We ran r2SCAN+U shifted to the HSE06 gap on wakefieldite (CeVO4) and found that its calculated onset–gap separation (E_onset − E_gap) is 0.43 eV, its E_onset (direct absorption, α = 10/μm) is 2.71 eV, its α_direct at λ = 589 nm is 0.014 per μm and its η_max of an ideal 0.5 μm thick solar cell (direct transitions only) is 10.4 %.